Simulation summary

B on Zn's site in wurtzite ZnO (P63mc) (charge +1, no free-carrier scattering, 1e20 defects/cm³) was studied in HSE06 (partly with r²SCAN force constants) + T-matrix and Boltzmann transport (remark: the same calculation in r2SCAN missed its lab check on dopants that give free carriers; the defect's scattering is probably a little low; the longest shear waves are probably too slow), where its mean phonon-defect scattering rate (0.5 THz) equals 0.041 ns⁻¹ and its mean phonon-defect scattering rate (1 THz) equals 0.49 ns⁻¹.
F adatom on fcc Al(111), one per surface cell (in-plane cell area 111 Å²) was studied in DFT-r2SCAN (remark: not checked against measurements), where its fraction of reflected electrons that keep their in-plane wavevector equals 0.94 and its fraction of electrons reflected into another band equals 0.04.
Within HSE06 ΔSCF on r²SCAN+rVV10 geometries, a surface Al atom (bonded to 5 O; 1.3 Å below the adsorbate-free surface's top heavy atom) beside intact adsorbed SnBr4 on hydroxyl-covered (0001) face of alpha-Al2O3 bearing 15.3 bridged OH groups per square nanometre (0.73 nm⁻² coverage) (remark: its lab check passed, but had no case like this; a bond of the surface opens) is found to have a core-level Al 2p3/2 binding-energy shift (relative to the substrate's own line) of 0.51 eV.
CH3CHO adsorbed on the Ni/Si-terminated NiSi(111) surface was studied in optB88-vdW//rev-vdW-DF2 (remark: the same calculation in rev-vdW-DF2 missed its lab check on binding energies), where its harmonic free energy of adsorption at 10 Pa (200 °C) equals -0.67 eV, its harmonic free energy of adsorption at 10 Pa (300 °C) equals -0.39 eV and its harmonic free energy of adsorption at 10 Pa (400 °C) equals -0.12 eV.
Within RPBE//rev-vdW-DF2, loss of a C atom from CHC* to the Al/Rh-terminated RhAl(110) surface, leaving CH* + C* is found to have an activation barrier from the adsorbed reactant of 2.22 eV.
Within HSE06 on r²SCAN geometries, an O atom (bonded to 2 In and 1 Zn at 1.93 to 2.13 Å) in amorphous In-Ga-Zn oxide (In:Ga:Zn = 5:1:6) (defect-free, quenched sample 4) (remark: such values missed their lab check; a learned potential made the glass) is found to have a quadrupole coupling C_Q of ¹⁷O of 4.57 MHz.
A neutral P atom on C's site in H-covered diamond(001)-2×1 (slab model with a 1.01 nm² lateral cell) was studied in r²SCAN+rVV10 (remark: a carrier lies partly on the slab's underside), where its mean length of the P atom's bonds to the host (in the second atomic layer) equals 1.82 Å.
Within DFT-r2SCAN, a substitutional Ni impurity at the Si site (Ni_Si) in zinc blende Si0.5Ge0.5 (alloy with ordered site occupancy, spin-only moment 1 μ_B at charge state -1, 2 μ_B at charge state -2) (remark: the spin is unsure; this method missed its lab check) is found to have a transition level above valence band (-1/-2) of 0.63 eV and a transition level below conduction band (-1/-2) of 0.15 eV.
Within r²SCAN-D4//PBE0-D3(BJ), the gas-phase reaction MoO2Cl2(C2H4) → MoO2Cl2 + C2H4 (remark: this method missed its lab check; a ligand is only loosely held) is found to have a bond dissociation enthalpy at 298 K of 9.7 kJ/mol.
Within r²SCAN with HSE06 band edges, a substitutional Hf impurity at the Si site (Hf_Si) in α-quartz SiO2 (atoms exchanged with reservoirs of the pure elements) (remark: not converged with the cell's size; not checked against measurements) is found to have a formation energy with Fermi level in mid gap of -0.81 eV and a most stable charge with Fermi level in mid gap of 0.00 e.
A substitutional S impurity at the O site (S_O) in m-HfO2 (4e Wyckoff site, 3 Hf + 1 O neighbours, mean distance 2.19 Å, chemical potentials set to the elemental phases) was studied in DFT-HSE06 (remark: not checked against measurements), where its formation energy with Fermi level in mid gap equals 5.10 eV, its most stable charge with Fermi level in mid gap equals 0.00 e, its formation energy with Fermi level at valence band top (charge +4) equals -1.94 eV, its formation energy with Fermi level at valence band top (charge +2) equals 1.07 eV, its formation energy with Fermi level at valence band top (charge 0) equals 5.10 eV and its formation energy with Fermi level at valence band top (charge -2) equals 16.38 eV.
Within RPBE//rev-vdW-DF2, the reaction Co(iPr-dad)2(g) + 3/2 SiH3Cl(g) → CoSi(s) + 2 CH3CH(CH3)NCCHNC(CH3)CH3(g) + 1/2 SiHCl3(g) + 4 H2(g) (iPr-dad: 1,4-diisopropyl-1,4-diazabutadiene) (remark: this method missed its lab check, putting depositions too far uphill) is found to have an electronic reaction energy of 1.28 eV, a reaction free energy with each gas at 1 bar (200 °C) of -2.14 eV, a reaction free energy with each gas at 1 bar (300 °C) of -2.73 eV and a reaction free energy with each gas at 1 bar (400 °C) of -3.33 eV.
Within HSE06-D3(BJ)//r²SCAN+rVV10, the ligand transfer F* + CCl4 → Cl* + CFCl3, which hands Cl to a top Zr atom (originally bonded to 6 F) on (100) crystal plane of beta-phase ZrF4, as a surface (periodic surface cell, 1.54 nm² in area) (remark: r2SCAN+rVV10 missed its lab check on barriers) is found to have an activation barrier (from the adsorbed state) of 0.64 eV, a transition-state energy (relative to the separated reactants) of 0.17 eV, a reverse barrier (from an intermediate) of 0.27 eV and an overall barrier (largest rise from any state to a later one, desorption included) of 0.65 eV.
Within RPBE on rescaled r²SCAN geometries, a free-standing 0.62 nm diameter [100] nanowire of IrSi (Pnma) (12 atoms per repeat, as Ir6Si6) (remark: not checked against measurements) is found to have an excess energy over the bulk crystal (0 K) of 1.091 eV/atom and an excess energy per nominal surface area (0 K) of 1.89 J/m².
An In atom (bonded to 6 O at 2.05 to 2.34 Å) in amorphous InGaZnO4 of low density (5.53 g/cm³) (defect-free, quenched sample 5) was studied in r²SCAN with semicore states (remark: such values missed their lab check, which had only other elements; a learned potential made the glass), where its quadrupole coupling C_Q of ¹¹⁵In equals 139 MHz.
Within CCSD(T)//PBE0-D3(BJ), the gas-phase reaction Mo(iPrCp)2H2 → Mo(iPrCp)H2 + iPrCp (remark: not checked against measurements; a ground state's spin is unsure) is found to have a bond dissociation enthalpy at 298 K of 524.6 kJ/mol.
wurtzite-phase GaN ((0001) film strained biaxially by -1%, no domain walls) was studied in r²SCAN+rVV10 (remark: not checked against measurements), where its piezoelectric constant e33 equals 0.69 C/m², its piezoelectric constant e31 equals -0.54 C/m², its piezoelectric constant e15 equals -0.37 C/m² and its piezoelectric constant e31,f of a clamped film equals -0.71 C/m².
The substitutional Al-Al pair on Ir sites in Ir (Fm-3m) (supercell size: 108 sites) was studied in RPBE on rescaled r²SCAN geometries (remark: the same calculation in r2SCAN missed its lab check on indium's pairs in Cu and Ag), where its binding energy (of the most stable configuration found, positive if they attract) equals -0.050 eV.
MoCl adsorbed on the Mo(110) surface was studied in rev-vdW-DF2, where its shortest bond from adsorbate Mo to surface Mo equals 2.40 Å, its shortest bond from adsorbate Cl to surface Mo equals 2.52 Å and its Mo-Cl bond length within the adsorbate equals 2.46 Å.
the gas-phase reaction MoOF4 + C6H5OH → MoO(OC6H5)F3 + HF (second reactant: a molecular model of a phenolic hydroxyl; surface modeled: an oxidised carbon mask, or a resist) was studied in transition-state theory with Eckart tunneling on PW6B95-D3(BJ)//ωB97X-D3(BJ) (remark: not checked against measurements), where its log10 of the rate constant in cm³ molecule⁻¹ s⁻¹ (100 °C, high-pressure limit) equals -18.3, its log10 of the rate constant in cm³ molecule⁻¹ s⁻¹ (200 °C, high-pressure limit) equals -17.7, its log10 of the rate constant in cm³ molecule⁻¹ s⁻¹ (300 °C, high-pressure limit) equals -17.2 and its log10 of the rate constant in cm³ molecule⁻¹ s⁻¹ (400 °C, high-pressure limit) equals -16.9.
Within DFT-HSE06, N on O's site in HfZrO4 (Cmmm) (on the 4g site with 1 Hf + 2 Zr neighbours at a mean 2.10 Å) (remark: not checked against measurements) is found to have a zero phonon line (electron capture at charge 0) of 3.46 eV, a relaxation energy (electron capture at charge 0) of 1.33 eV, a mean phonon energy (electron capture at charge 0) of 54 meV, a lower bound on the Huang Rhys factor (electron capture at charge 0) of 24.7, a classical barrier to nonradiative capture (electron capture at charge 0) of 0.85 eV and an emission peak if radiative (electron capture at charge 0) of 2.13 eV.
Within r²SCAN + Landauer transport, the hcp Ru(0001)/CsCl-type NiAl(110) interface (listed bottom to top, 13:7 surface-cell match, strain ≤ 1.1%, close-packed rows parallel) (remark: this method missed its lab check on sharp joins of pure metals; an idealized interface) is found to have a specific resistance of 1.30 fΩ m², a mean electron reflection probability (incident from the lower Ru) of 71.6 %, a mean electron reflection probability (incident from the upper NiAl) of 53.4 % and a Landauer conductance per area of 0.4796 ×10¹⁵ S/m².
A vacancy of O in ZrSiO4 (I41/amd) (charge +2, atom: Si with 4 O at 1.60 to 1.75 Å, 2.5 Å from the defect) was studied in PBEsol ΔSCF on r²SCAN geometries (remark: such values missed their lab check; the frozen core may make Si's shifts 10 to 20% too large), where its core-level Si 2p binding-energy shift (relative to the perfect crystal) equals 0.88 eV.
Within r²SCAN + T-matrix and Boltzmann transport, substitutional Re (Re_C) in C (Fd-3m) (defects of charge -1 at 1 × 10²⁰ cm⁻³, no scattering by free electrons or holes) (remark: this method missed its lab check on dopants that give free carriers) is found to have a reduction of the lattice thermal conductivity at 300 K of 82 % and an added thermal resistivity at 300 K of 1.9 m K/kW.
An added N atom (bonded to 1 O at 1.54 Å, 1 Al at 1.87 Å, 1 Ga at 2.05 Å and 1 In at 2.26 Å; at the interface) at an O vacancy with added NH (charge +2; 1.4 Å into the amorphous InGaZnO4 from the interface) in a stack of amorphous Al2O3 on amorphous InGaZnO4 was studied in PBEsol ΔSCF on HSE06 geometries (remark: atoms' shifts narrowly missed their lab check; one small model of the interface; includes a wider rearrangement of the stack; the passivant doesn't stay bonded at the defect; a final state kept from drawing electrons into an empty level), where its core-level N 1s binding energy (from the valence band maximum of amorphous InGaZnO4, calibrated to one measured line) equals 397.64 eV.
The reaction Hf(NMe2)4 → C8H23HfN4* + H* (by C-H scission; Hf(NMe2)4 = tetrakis(dimethylamido)hafnium) at a full inhibitor layer of methanesulfonic acid (bound by MeSO3H → CH3SO3* + ½ H2; 6.1 per nm²) on clean (110) facet of W (1.48 nm² of surface per supercell) was studied in r²SCAN+rVV10 (remark: an inhibitor lifts off the surface, over an unknown barrier; an unconfirmed saddle; includes a rearrangement of the surface; the inhibitors move aside, over an unknown barrier), where its reacting C-H distance at the transition state equals 1.61 Å, its reacting H-W distance at the transition state equals 2.00 Å and its reacting C-W distance at the transition state equals 3.59 Å.
the transition state of the gas-phase ligand exchange MoF6 + TiCl4 → MoClF5 + TiCl3F (singlet path, step 2 of 2) was studied in ωB97X-D3(BJ), where its Mo-F distance (bond that the reaction breaks) equals 2.09 Å, its Mo-F Mayer bond order (bond that the reaction breaks) equals 0.41, its Ti-Cl distance (bond that the reaction breaks) equals 2.45 Å, its Ti-Cl Mayer bond order (bond that the reaction breaks) equals 0.56, its Mo-Cl distance (bond that the reaction forms) equals 2.51 Å and its Mo-Cl Mayer bond order (bond that the reaction forms) equals 0.75.
H-passivated Si(110) slab, one H per top Si atom, with 0.8 HCl per square nanometre adsorbed on it (periodic surface cell, 1.25 nm² in area) was studied in rev-vdW-DF2//r²SCAN+rVV10 (remark: a rebuilt layer, which a real surface needn't reach; r2SCAN+rVV10 missed its lab check on level shifts), where its shift of the vacuum level from the unmodified surface (against the potential deep in the slab) equals 0.20 eV.
the N_O substitution in the TaN(001)/amorphous Al2O3/TaN(001) sandwich (2.1 Å from the outermost electrode layer at interface 1, site with 2 Al + 1 Ta nearest neighbours, areal density 8.0×10¹³ cm⁻²) was studied in LAK (remark: one site in one model), where its number of Bader electrons that the electrode gains from the defect equals -0.49 and its Bader charge of the N atom equals -2.19 e.
Within optB88-vdW//rev-vdW-DF2, cyclo[CH(SiH2)CHCHCHCH]* → Cp(ads) + SiH2* on the Si-terminated (111) surface of NiSi2 (remark: not checked against measurements) is found to have a reaction energy (each species adsorbed separately) of 0.43 eV.
(2,4-dimethylpentadienyl)(ethylcyclopentadienyl)ruthenium adsorbed on a full inhibitor layer of bis(dimethylamino)dimethylsilane (bound by SiMe2(NMe2)2 → SiC6H17N2* + ½ H2; 1.9 per nm²) on clean (0001) facet of Ru (1.57 nm² of surface per supercell) was studied in transition-state theory on r²SCAN+rVV10 (remark: not checked against measurements; with estimated vibrations), where its Arrhenius activation energy of molecular desorption (250 °C) equals 0.71 eV, its log10 of the prefactor of molecular desorption in s⁻¹ (250 °C) equals 18.9, its log10 of the rate constant of molecular desorption in s⁻¹ (150 °C) equals 10.5 and its log10 of the rate constant of molecular desorption in s⁻¹ (250 °C) equals 12.1.
PbHgSr (P6_3mc) (at the r2SCAN equilibrium geometry) was studied in PBEsol + Boltzmann transport with a constant relaxation time (remark: the same calculation in r2SCAN missed its lab check on Hall coefficients for a constant mean free path), where its ordinary weak-field Hall coefficient at 295 K (negative if electron-like) (field along a) equals -36.1 ×10⁻¹⁰ m³/C, its ordinary weak-field Hall coefficient at 295 K (negative if electron-like) (field along c) equals -38.6 ×10⁻¹⁰ m³/C and its ordinary weak-field Hall coefficient at 295 K (negative if electron-like) (averaged over directions) equals -36.9 ×10⁻¹⁰ m³/C.